Simulation summary

r²SCAN+U gives MnBeCl4 (space group Cmcm) an atomic volume of 21.5 Å³ per atom.
r2SCAN meta-GGA predicts that NiPd6Tl (space group P4/mmm) has an atomic volume of 15.3 Å³ per atom.